Relaxed structures from a DFT study of N on S's site next to W on Mo's site in MoS2 (P63/mmc); 2H polytype, at the measured lattice

They can include metastable forms, forms that only their symmetry keeps from distorting, and reference structures, such as a clean host or a free molecule. Many lattices were held, and may come from another functional. Learned potentials proposed many of the starting structures, and made any amorphous part.

A supercell with the defect (39 Mo, 1 N, 79 S and 1 W atoms, charge -1), relaxed in r2SCAN:
120
Lattice="12.676 0 0 1.5845 -2.7444 -12.324 1.5845 13.7222 0" pbc="T T T"
S 6.273 -1.831 -10.797
S 9.502 -1.838 -10.813
S 12.728 -1.833 -10.796
S 4.723 0.848 -10.798
S 7.914 0.902 -10.813
S 11.092 0.9 -10.811
S 14.275 0.85 -10.797
S 3.161 3.635 -10.809
S 6.324 3.639 -10.814
S 12.678 3.64 -10.812
S 9.5 3.653 -10.814
S 4.744 6.4 -10.808
S 7.906 6.406 -10.812
S 11.086 6.399 -10.811
S 14.263 6.405 -10.81
S 9.488 9.148 -10.807
S 12.678 9.149 -10.806
S 3.197 9.189 -10.795
S 6.293 9.185 -10.796
N 3.171 -1.834 -10.263
Mo 7.915 -0.917 -9.256
Mo 11.092 -0.922 -9.255
Mo 6.335 1.81 -9.256
Mo 9.502 1.821 -9.261
Mo 12.671 1.809 -9.255
Mo 4.744 4.56 -9.258
Mo 7.91 4.567 -9.262
Mo 11.088 4.564 -9.261
Mo 14.258 4.565 -9.259
Mo 3.171 7.319 -9.253
Mo 6.32 7.316 -9.254
Mo 9.496 7.314 -9.258
Mo 12.673 7.315 -9.258
Mo 11.083 10.057 -9.256
Mo 1.663 -0.971 -9.209
W 4.655 -0.977 -9.221
Mo 3.157 1.808 -9.247
Mo 7.903 10.056 -9.247
Mo 14.262 10.061 -9.247
Mo 4.748 10.152 -9.208
S 1.574 0.893 -7.691
S 4.748 0.889 -7.697
S 7.92 0.907 -7.705
S 11.084 0.906 -7.705
S 3.161 3.646 -7.701
S 6.33 3.644 -7.706
S 12.673 3.647 -7.707
S 9.499 3.654 -7.709
S 4.745 6.392 -7.703
S 7.91 6.398 -7.706
S 11.085 6.396 -7.707
S 14.258 6.4 -7.705
S 3.173 9.148 -7.692
S 6.318 9.143 -7.691
S 9.496 9.142 -7.7
S 12.67 9.143 -7.7
S 7.904 11.894 -7.697
S 11.085 11.887 -7.703
S 14.263 11.891 -7.693
S 4.749 11.886 -7.524
S 1.588 -0.907 -4.631
S 4.76 -0.906 -4.629
S 7.927 -0.907 -4.633
S 11.098 -0.907 -4.633
S 3.175 1.836 -4.635
S 6.342 1.836 -4.634
S 9.513 1.836 -4.635
S 12.681 1.836 -4.635
S 1.59 4.58 -4.635
S 4.758 4.58 -4.635
S 7.927 4.581 -4.637
S 11.098 4.581 -4.636
S 3.174 7.326 -4.634
S 6.342 7.327 -4.634
S 9.512 7.327 -4.636
S 12.682 7.326 -4.636
S 4.758 10.069 -4.629
S 7.926 10.072 -4.633
S 11.097 10.071 -4.635
S 14.267 10.071 -4.633
Mo 1.589 0.923 -3.08
Mo 4.757 0.923 -3.076
Mo 7.928 0.923 -3.078
Mo 11.098 0.923 -3.078
Mo 3.174 3.665 -3.079
Mo 6.343 3.667 -3.081
Mo 9.512 3.667 -3.081
Mo 12.682 3.665 -3.08
Mo 1.59 6.41 -3.08
Mo 4.758 6.41 -3.079
Mo 7.928 6.411 -3.081
Mo 11.097 6.411 -3.081
Mo 3.173 9.155 -3.077
Mo 6.343 9.156 -3.077
Mo 9.512 9.156 -3.08
Mo 12.682 9.156 -3.08
Mo 4.757 11.901 -3.076
Mo 7.928 11.901 -3.076
Mo 11.098 11.901 -3.078
Mo 14.266 11.901 -3.075
S 3.17 1.836 -1.521
S 6.343 1.839 -1.524
S 9.514 1.839 -1.525
S 12.685 1.836 -1.522
S 1.589 4.58 -1.525
S 4.758 4.58 -1.525
S 7.928 4.582 -1.526
S 11.097 4.581 -1.526
S 3.174 7.324 -1.524
S 6.343 7.325 -1.525
S 9.513 7.326 -1.527
S 12.681 7.325 -1.526
S 1.589 10.071 -1.522
S 4.758 10.071 -1.522
S 7.929 10.07 -1.523
S 11.097 10.071 -1.525
S 3.174 12.821 -1.519
S 6.341 12.816 -1.52
S 9.513 12.816 -1.523
S 12.682 12.817 -1.522
